DFT results

Fe3V5O12 [No. 146] by r2SCAN+U → total magnetic moment per atom 0.00 μB per atom
K4CuAuBi2 [No. 12] by r2SCAN+rVV10 → ΔH_f -0.39 eV atom⁻¹
Cs2Zn3Se4 [No. 72] by DFT-HSE06 → theoretical bandgap 3.22 eV
CuMn2O4 (copper manganite) [No. 74] by DFT-r2SCAN → site magnetic moment (max.) 3.28 μ_B, μ_0M 0.00 T, ferromagnetic stabilization energy relative to the lowest competing magnetic order -12.2 meV per magnetic atom